Measurements on GeS2 (phase not stated) find a density of 3.01 g/cm³ and a cohesive energy of 3.63 eV per atom (heats of formation). DFT (r2SCAN) gives tetragonal GeS$_2$ in I-42d, no. 122 a mass per unit volume of 3.12 g/cm³, a ΔE vs. competing phases of 7 meV atom⁻¹ and a cohesive energy (E$_{coh}$) of 3.66 eV atom⁻¹.
As measured, LiAlH4 (P21/c) has a cohesive energy of 1472.7 kJ/mol (298 K). As measured, LiAlH4 (phase not stated) has a density of 0.917 g/cm³ (298 K, monoclinic). r²SCAN+rVV10 predicts that orthorhombic LiAlH$_4$ in Cmmm, no. 65 has a mass per unit volume of 1.24 g/cm³, a ΔE vs. competing phases of 10 meV atom⁻¹ and a cohesive energy (E$_{coh}$) of 2.68 eV atom⁻¹.
DFT (r2SCAN) predicts that tetragonal BaCuCl in P4/nmm, no. 129 has a mass per unit volume of 4.06 g/cm³, a ΔE vs. competing phases of 424 meV atom⁻¹ and a cohesive energy (E$_{coh}$) of 3.48 eV atom⁻¹.
r²SCAN+rVV10 predicts that monoclinic NiSi$_2$P$_2$ in P2$_1$/c, no. 14 has a mass per unit volume of 3.92 g/cm³, a ΔE vs. competing phases of 185 meV atom⁻¹, a cohesive energy (E$_{coh}$) of 4.48 eV atom⁻¹ and an electronic DOS g(E$_F$) of 0.28 per eV per atom.